Computed values

With r²SCAN+rVV10, we obtain for one HCl molecule in densified non-crystalline SiO2 (lowest-energy site in one cell, centered 2.73 Å from the nearest atom of the pristine glass, shortest contact H–O 1.70 Å) (remark: not checked against measurements; the glass is a bond-switching model; for the intact gas, which may also react with the glass) an E_sol (vs. free gas, < 0 if bound) of -0.08 eV and a vibrational zero-point contribution to the solution energy E_sol of 0.06 eV.